According to HSE06+SOC, p-type carriers in orthorhombic Ba3Se2S in Immm, #71 has a thermoelectric power (TEP) at 600 K with doping of 1e+18 per cubic centimetre of 674 uV/K, a thermoelectric power (TEP) at 600 K with doping of 1e+19 per cubic centimetre of 477 uV/K, a thermoelectric power (TEP) at 600 K with doping of 1e+20 per cubic centimetre of 287 uV/K and a thermoelectric power (TEP) at 600 K with doping of 1e+21 per cubic centimetre of 130 uV/K.
At the HSE06+SOC level, p-type carriers in tetragonal As2O5 (remark: The holes are so heavy that they may hop rather than move in bands, which the calculation assumes) shows a thermoelectric power (TEP) at 600 K with doping of 1e+18 per cubic centimetre of 765 uV/K, a thermoelectric power (TEP) at 600 K with doping of 1e+19 per cubic centimetre of 567 uV/K, a thermoelectric power (TEP) at 600 K with doping of 1e+20 per cubic centimetre of 370 uV/K and a thermoelectric power (TEP) at 600 K with doping of 1e+21 per cubic centimetre of 179 uV/K.
At the HSE06+SOC level, electrons in AgMoO3F in P21/m shows a thermoelectric power (TEP) at 600 K with doping of 1e+18 per cubic centimetre of -736 uV/K, a thermoelectric power (TEP) at 600 K with doping of 1e+19 per cubic centimetre of -538 uV/K, a thermoelectric power (TEP) at 600 K with doping of 1e+20 per cubic centimetre of -344 uV/K and a thermoelectric power (TEP) at 600 K with doping of 1e+21 per cubic centimetre of -176 uV/K.
At the r2SCAN+SOC level, p-type carriers in monoclinic Ti(TeO3)2 in P2_1/c, #14 shows a thermoelectric power (TEP) at 600 K with doping of 1e+18 per cubic centimetre of 790 uV/K, a thermoelectric power (TEP) at 600 K with doping of 1e+19 per cubic centimetre of 592 uV/K, a thermoelectric power (TEP) at 600 K with doping of 1e+20 per cubic centimetre of 395 uV/K and a thermoelectric power (TEP) at 600 K with doping of 1e+21 per cubic centimetre of 205 uV/K.
According to HSE06+SOC, n-type conduction in monoclinic SrSn(PO4)2 in C2/c, #15 has a thermoelectric power (TEP) at 600 K with doping of 1e+18 per cubic centimetre of -529 uV/K, a thermoelectric power (TEP) at 600 K with doping of 1e+19 per cubic centimetre of -332 uV/K, a thermoelectric power (TEP) at 600 K with doping of 1e+20 per cubic centimetre of -152 uV/K and a thermoelectric power (TEP) at 600 K with doping of 1e+21 per cubic centimetre of -44 uV/K.
At the HSE06+SOC level, p-type carriers in tetragonal KBa4Sb3O in I4/mcm, #140 shows a thermoelectric power (TEP) at 600 K with doping of 1e+18 per cubic centimetre of 731 uV/K, a thermoelectric power (TEP) at 600 K with doping of 1e+19 per cubic centimetre of 533 uV/K, a thermoelectric power (TEP) at 600 K with doping of 1e+20 per cubic centimetre of 334 uV/K and a thermoelectric power (TEP) at 600 K with doping of 1e+21 per cubic centimetre of 128 uV/K.
According to r2SCAN+SOC, p-type carriers in cubic HfP2O7 in Pa-3, #205 (remark: The holes are so heavy that they may hop rather than move in bands, which the calculation assumes) has a thermoelectric power (TEP) at 600 K with doping of 1e+18 per cubic centimetre of 821 uV/K, a thermoelectric power (TEP) at 600 K with doping of 1e+19 per cubic centimetre of 622 uV/K, a thermoelectric power (TEP) at 600 K with doping of 1e+20 per cubic centimetre of 424 uV/K and a thermoelectric power (TEP) at 600 K with doping of 1e+21 per cubic centimetre of 224 uV/K.
At the HSE06+SOC level, p-type carriers in monoclinic BiSnBS4 in P2_1, #4 shows a thermoelectric power (TEP) at 600 K with doping of 1e+18 per cubic centimetre of 640 uV/K, a thermoelectric power (TEP) at 600 K with doping of 1e+19 per cubic centimetre of 442 uV/K, a thermoelectric power (TEP) at 600 K with doping of 1e+20 per cubic centimetre of 245 uV/K and a thermoelectric power (TEP) at 600 K with doping of 1e+21 per cubic centimetre of 69 uV/K.
At the HSE06+SOC level, electrons in LiBNH5 in Pbca shows a thermoelectric power (TEP) at 600 K with doping of 1e+18 per cubic centimetre of -516 uV/K, a thermoelectric power (TEP) at 600 K with doping of 1e+19 per cubic centimetre of -320 uV/K and a thermoelectric power (TEP) at 600 K with doping of 1e+20 per cubic centimetre of -143 uV/K.
At the r2SCAN+SOC level, electrons in AuSbO3 in C2/m (remark: The undoped crystal's own electrons and holes change the coefficient by 10 μV/K or more up to 10²⁰ per cm³ at 300 K, up to 10²⁰ at 600 K and up to 10²⁰ at 900 K, and the second set's often at heavier doping and lower temperature too. Those values hang on the overlap, and on giving electrons and holes the same relaxation time. r2SCAN can close a real gap. HSE06 gives these bands a gap of 0.44 eV) shows a thermoelectric power (TEP) at 600 K with doping of 1e+18 per cubic centimetre of -26 uV/K, a thermoelectric power (TEP) at 600 K with doping of 1e+19 per cubic centimetre of -31 uV/K, a thermoelectric power (TEP) at 600 K with doping of 1e+20 per cubic centimetre of -68 uV/K and a thermoelectric power (TEP) at 600 K with doping of 1e+21 per cubic centimetre of -33 uV/K.
According to HSE06+SOC, n-type conduction in tetragonal ScGe2TaO8 in I-4m2, #119 has a thermoelectric power (TEP) at 600 K with doping of 1e+18 per cubic centimetre of -725 uV/K, a thermoelectric power (TEP) at 600 K with doping of 1e+19 per cubic centimetre of -527 uV/K, a thermoelectric power (TEP) at 600 K with doping of 1e+20 per cubic centimetre of -331 uV/K and a thermoelectric power (TEP) at 600 K with doping of 1e+21 per cubic centimetre of -150 uV/K.
According to r2SCAN+SOC, holes in Rb2TeSe2 in Cmc21 (remark: The undoped crystal's own electrons and holes change the coefficient by 10 μV/K or more up to 10¹⁹ per cm³ at 900 K, and the second set's often at heavier doping and lower temperature too. Those values hang on the gap, and on giving electrons and holes the same relaxation time. r2SCAN usually makes a gap too narrow. HSE06 gives these bands a gap of 1.41 eV) has a thermoelectric power (TEP) at 600 K with doping of 1e+18 per cubic centimetre of 682 uV/K, a thermoelectric power (TEP) at 600 K with doping of 1e+19 per cubic centimetre of 485 uV/K, a thermoelectric power (TEP) at 600 K with doping of 1e+20 per cubic centimetre of 290 uV/K and a thermoelectric power (TEP) at 600 K with doping of 1e+21 per cubic centimetre of 111 uV/K.